DFT results

- AlNi in Pm3̄m, #221, substrate-free layer, 0.61 nm thick, parallel to the (110) plane, slab of 3 atomic layers, ordered H adlayer (8.6 atoms/nm²) on the top surface, 300 K, transport along [001]: DFT (r2SCAN) (remark: not checked against measurements) ballistic-limit G/W 6.74 G₀/nm, ballistic conductance per unit cross-sectional area 0.860 ×10¹⁵ S/m², ballistic conductance per area normalized to the bulk value 0.871, conductivity ratio σ/σ_bulk assuming equal, constant relaxation times 0.669, fraction of the adsorbate-free film's ballistic conductance along the same lattice direction 0.724
- gas-phase dissociation VO(OMe) → V(OMe) + O: r2SCAN-D4//ωB97X-D3(BJ) (remark: not checked against measurements) bond dissociation energy at 0 K 6.43 eV
- the Σ3 (33-2)/(-1 -1 14)[1-10] asymmetric tilt grain boundary in bcc Mo: PBEsol + Landauer transport (remark: the same calculation in r2SCAN missed its lab check) RA product 0.830 fΩ m², mean probability of electron backscattering into the (332̄) grain for incidence from that grain 50.6 %, mean probability of electron backscattering into the (1̄ 1̄ 14) grain for incidence from that grain 51.6 %, Landauer G/A 0.6157 ×10¹⁵ S/m²
- aqueous-phase transformation of octahedral [InCl₂(OH)(H₂O)₃] into trigonal bipyramidal [InCl₂(OH)(H₂O)₂] (both singlets), reaction balanced with liquid water: LC-ωPBE-D3(BJ)/SMD//B3LYP-D4 with no outer waters (remark: not checked against measurements) standard Gibbs free energy change at 25 °C -6.1 kJ/mol
- α-cristobalite SiO₂(101) with 4.9 single Si-OH groups per nm², reaction O-Hf(C5H5)(NMe2)2* + NH3 → O-Hf(C5H5)(NH2)(NMe2)* + HNMe2 (co-reactant's ligand exchange; following O-H* + HfCp(NMe2)3 → O-Hf(C5H5)(NMe2)2* + HNMe2; the grafted Hf is bonded to one O of the surface), 1.63 nm² simulation cell: r2SCAN+rVV10 (remark: this method missed its lab check on barriers; a higher saddle may lie on the way; a lower path may exist) energy barrier measured from the adsorbed state 1.15 eV, transition state energy with respect to the isolated reactants 0.41 eV
- amorphous indium gallium zinc oxide with an atomic ratio of In:Ga:Zn = 3:1:2, O atom (bonded to 2 In and 1 Ga; 2.76 Å from the defect) at interstitial H (charge -1; as a hydroxyl; nearest metals Ga at 2.5 Å, In at 2.8 Å, Zn at 2.8 Å, Zn at 3.2 Å and Ga at 3.3 Å): LAK on r2SCAN geometries (remark: such values missed their lab check; a learned potential made the glass; it may ionize in a larger cell; metals trap two of the electrons, and in HSE06 such forms are almost never as stable as charge +1) C_Q(¹⁷O) -4.93 MHz
- Ir(CH3C(O)CC(CH3)O)(cod) adsorbed on Ir(111), cod: 1,5-cyclooctadiene: rev-vdW-DF2 (remark: this method missed its lab check) E_f (vs. Ir(s), CH₄(g), H₂O(g), H₂(g)) 11.04 eV
- coherently strained Al on Hf(0001): DFT (PBEsol) (remark: the same calculation in r2SCAN+rVV10 missed its lab check on wetting) energy cost per film atom of growing monolayer 1 from strain-free bulk metal (negative when wetting is favoured) -0.53 eV, energy cost per atom of growing monolayer 2 from strain-free bulk metal 0.07 eV, energy cost per atom of growing monolayer 3 from strain-free bulk metal 0.04 eV, difference in surface energy between the 1 ML-covered and clean substrate, film atoms referenced to the bulk metal -0.98 J/m^2, −E_ads per atom for the first monolayer, relative to free atoms (positive = bound) 4.34 eV, burial energy per atom of the first monolayer, below the substrate's top layer 0.29 eV
- surface reaction CCHCH₂CCCH₂CHC_ads → CCHCH₂CCCHCHC_ads + H_ads on single-crystal Rh(211): RPBE//rev-vdW-DF2 forward barrier Ea,fwd, referenced to the adsorbed reactant 0.56 eV
- amorphous indium gallium zinc oxide with an atomic ratio of In:Ga:Zn = 1:4:1, O atom (of a hydroxyl; neighbours In at 2.16 Å (which has 6 O), In at 2.45 Å (6 O); H at 0.970 Å; 0.97 Å from the defect) at interstitial H (charge +1; as a hydroxyl; nearest metals In at 2.5 Å, In at 2.7 Å, Ga at 3.0 Å, In at 3.2 Å and In at 3.3 Å): HSE06 on r2SCAN geometries (remark: such values missed their lab check; a learned potential made the glass; the sign means little, as η is near 1) C_Q(¹⁷O) 6.87 MHz, asymmetry parameter of the nuclear quadrupole interaction 0.85
- gaseous BiCl3⁻, doublet, anion of: bismuth trichloride: ωB97X-D3(BJ) harm. freq. (mode 1/6, ascending) 27 cm^-1, harm. freq. (mode 2/6, ascending) 45 cm^-1, harm. freq. (mode 3/6, ascending) 83 cm^-1, harm. freq. (mode 4/6, ascending) 208 cm^-1, harm. freq. (mode 5/6, ascending) 245 cm^-1, harm. freq. (mode 6/6, ascending) 308 cm^-1
- freestanding (100)-oriented cubic Fm-3m ZrO₂ thin film with a thickness of 6 cation layers, adsorbates: none, symmetry: constrained: r2SCAN+rVV10 (remark: the same calculation in HSE06 missed its lab check; keeps its phase only while its symmetry is held; the k-mesh can miss a band edge) depth of the bulk valence band maximum below the average of the two surface vacuum levels 7.89 eV
- amorphous InGaZnO4 (cooled at 270 K/ps), Zn atom (bonded to 4 O; 2.77 Å from the defect) at interstitial H (charge +1; as a hydroxyl; nearest metals In at 2.4 Å, In at 2.6 Å, Zn at 2.8 Å, Zn at 2.8 Å and Ga at 2.8 Å): HSE06 on r2SCAN geometries (remark: such values missed their lab check; a learned potential made the glass) nuclear quadrupole coupling constant C_Q of ⁶⁷Zn -28.8 MHz
- the gas-phase dissociation RuS3 → RuS2 + S: r2SCAN-D4//ωB97X-D3(BJ) (remark: not checked against measurements; a ground state's spin is unsure) bond dissociation energy at 0 K 4.18 eV
- (31̄2̄0) Ru surface in P6₃/mmc, #194, vicinal, unreconstructed, terrace plane: (101̄0), terrace termination: short d12, edge termination: lowest PBEsol energy, min. CN: 7 (Ru): r2SCAN+rVV10 on rescaled PBEsol geometries (remark: not checked against measurements; run without spin, though a magnetic state lies lower) surface energy σ 3.96 J/m^2
- a-Ga-Zn-O (cation ratio Ga:Zn = 1:2), O atom (neighbours Ga at 1.86 Å (which has 4 O), Zn at 1.99 Å (3 O), Zn at 2.00 Å (4 O), Zn at 2.03 Å (3 O); 2.91 Å from the defect) at an O vacancy (charge +1; the missing O was bonded to 4 Zn; nearest metals Zn at 1.8 Å, Zn at 2.2 Å, Zn at 2.2 Å, Zn at 2.5 Å and Zn at 3.3 Å): DFT (r2SCAN) (remark: a learned potential made the glass; it may ionize in a larger cell; this form is never the stable one in HSE06) integrated s spin density within the atom's PAW sphere 0.014 electrons, p component of the local spin magnetization in the PAW sphere 0.035 electrons